Computed values

crystal & case & method & remark & gallium-69 contact hyperfine constant [MHz] & b(⁶⁹Ga) (axial hf term, A∥ = a + 2b) [MHz] \\
\hline
gallium mononitride & pair made of Cd incorporated on the Ga sublattice and P incorporated on the N sublattice, charge 0, spin 1/2, about Cs symmetry, nucleus: Ga with 4 N at 1.92 to 1.96 Å, 5.04 Å from the atom with the most spin, mean of 2 alike & DD-PBE0 on HSE06 geometries & rough, as it's sensitive to the k-mesh; the isotropic part lacks core polarization & -10.5 & 1.86 \\
monoclinic gallium sesquioxide & Ag incorporated on the Ga sublattice, charge -1, spin 1/2, on the Ga site with 6 O at a mean 2.00 Å, about C1 symmetry, nucleus: Ga with 4 O at 1.81 to 1.87 Å, 3.29 Å from the atom with the most spin & DD-PBE0 on HSE06 geometries & the isotropic part lacks core polarization & -12.8 & 1.09 \\